Computed values

dwornikite (NiSO4·H2O)
functional: MS2
spin moment per Ni atom: 1.68 Bohr magnetons

Ba3MgTa2O9 (P-3m1)
functional: B3LYP
theoretical E_g: 5.2 eV